DFT results

Crystal; Space group; Case; Theory; Work function [eV]
Sc2ZrN2; Immm; (011) face; r²SCAN; 3.19
Zr4SiAs; P4/mcc; (001) face; r²SCAN; 4.17
Mg4Ag5Cd; P4/mmm; (001) surface; r²SCAN; 3.99
Sc5Se3; Pnma; (110) surface; r²SCAN; 3.04
Pb3Sn; P-4m2; (001) face; r2SCAN+rVV10; 4.03
Ca5Ge3; I4/mcm; (112) face; r²SCAN; 2.37
NbRu; Immm; (123) face; r²SCAN; 4.43
Sm5TlGa2; I4/mcm; (102) face; r²SCAN; 3.22
La5Ge4; Pnma; (010) face; r²SCAN; 3.94
Hf5Sn3; P6_3/mcm; (10-10) face; r²SCAN; 4.36
Sb8S3; R-3m; (01-15) face; r2SCAN+rVV10; 4.46
Zr3O2; R-3c; (0001) face; r²SCAN; 4.10
YZnSn; P6_3/mmc; (10-12) face; r²SCAN; 4.14
Lu3Pd2Ga9; Immm; (001) face; GGA-PBEsol; 3.76
Cr2GeO6; P4_2/mnm; (110) face; r²SCAN; 6.49
TiNb3C4; Cmmm; (201) surface; r²SCAN; 3.62
PrPt3B; P4mm; (110) face; r²SCAN; 3.80
MgRu2Sb; Fm-3m; (210) face; r2SCAN+rVV10; 4.12
WNi3; Pmmn; (001) face, no spin; GGA-PBEsol; 4.97
Zr5Ge3B; P6_3/mcm; (11-20) face; r²SCAN; 4.19
Nb14S5; Pnma; (100) face; GGA-PBEsol; 4.28
Y6CN2; C2/m; (10-1) surface; r2SCAN+rVV10; 3.05
MnAl2Si; P63/mmc; (10-12) surface; r²SCAN; 4.23
CuAu6Zn2; P4_2/mnm; (201) face; r²SCAN; 4.92